DFT-PBEsol gives TiZr4Zn3 (space group P4/mmm) a bulk modulus B_0 of 112 GPa.
DFT-PBEsol predicts that La2Ni2GeAs (space group P-6m2) has a bulk modulus B_0 of 101 GPa.